Computed values

cubic CaCl$_2$(110) surface in Fm$\bar{3}$m, No. 225, 4.7 Å thick layer
functional: rev-vdW-DF2
calculated band gap E$_g$: 4.51 eV
experiment: bulk CaCl2 (Pnnm): band gap = 10.5 eV (single crystal, XPS and quantum yield)

orthorhombic In$_2$AlAsSb$_2$(010) surface in Imm2, No. 44, 6.6 Å thick layer
functional: HSE06@PBE
calculated band gap E$_g$: 0.79 eV

monoclinic PdPtNi$_2$Ge$_2$Si$_2$ in Pm, No. 6
functional: WC
calculated band gap E$_g$: 0.00 eV

hexagonal TaMoCN(11$\bar{2}$0) surface in P$\bar{6}$m2, No. 187, 10.8 Å thick layer
functional: PBEsol
calculated band gap E$_g$: 0.00 eV

Pb$_3$GeS$_4$, nanosheet
functional: LDA
calculated band gap E$_g$: 1.41 eV

monoclinic Zr$_2$Se$_3$Te in Cm, No. 8
functional: PBE
calculated band gap E$_g$: 0.00 eV

chalcopyrite AgGaS$_2$(110) surface in I$\bar{4}$2d, No. 122, 8.2 Å thick layer
functional: r2SCAN
calculated band gap E$_g$: 2.15 eV
experiment: bulk AgGaS2 (I-42d): band gap = 2.62 eV (298 K)

monoclinic BiSb$_5$Se$_2$Te$_7$ in Cm, No. 8, nanosheet, 1-layer
functional: HSE06@PBE
calculated band gap E$_g$: 1.00 eV

AgAs2CuS2 (1 0 0) in Pmn2_1, 5.7 Å thin film
functional: RPBE
calculated band gap E$_g$: 1.09 eV

cubic ZrOS(001) surface, 11.4 Å thick layer
functional: HSE06@PBE
calculated band gap E$_g$: 3.21 eV

ZnGeAs$_2$, film with its surfaces parallel to the (110) planes, thickness ≈ 8 Å
functional: LAK
calculated band gap E$_g$: 0.63 eV

SnGe3Hf2N8 in Pm
functional: HSE06@PBE
calculated band gap E$_g$: 2.23 eV